Simulation summary

When amorphous As5Te78S11Se6 is calculated with r2SCAN+rVV10 (remark: a learned potential made the glass; this method failed its lab check; its conductivities tend to be low), the thermal conductivity (Allen-Feldman, 300 K) is 0.141 W/(m K) and the thermal diffusivity D at T = 300 K is 0.122 mm²/s.

When silicon-hydrogen glass (68 at.% Si and 32 at.% H, mass density 1.885 g cm⁻³) is calculated with r2SCAN+rVV10 (remark: a learned potential made the glass; the alloy has partly unmixed; this method failed its lab check; its conductivities tend to be low), the thermal conductivity (Allen-Feldman, 300 K) is 0.474 W/(m K) and the thermal diffusivity D at T = 300 K is 0.294 mm²/s.

We ran r2SCAN+rVV10 on Sn0.57Al0.35Zn0.08O1.75 glass (remark: a learned potential made the glass; this method failed its lab check; its conductivities tend to be low) and found that its thermal conductivity (Allen-Feldman, 300 K) is 0.872 W/(m K) and its thermal diffusivity D at T = 300 K is 0.346 mm²/s.

We ran r2SCAN+rVV10 on Zn0.52Ge0.28W0.2O1.68 glass (remark: a learned potential made the glass; this method failed its lab check; its conductivities tend to be low) and found that its thermal conductivity (Allen-Feldman, 300 K) is 0.620 W/(m K) and its thermal diffusivity D at T = 300 K is 0.262 mm²/s.